Simulation summary

compound; symmetry; theory; elastic shear modulus [GPa]; Young's modulus (Y) [GPa]
Ti3N2; R-3c; DFT (r2SCAN); 143; 359
Al3Sr4Ba2Sb3O18; P-3m1; DFT (r2SCAN); 87; 219